When hexagonal Ba2 S3 Zn1 in P-6 is calculated with GGA-PBE (remark: doubtful), the hole mass (harmonic mean over directions) is 1.146 m_e.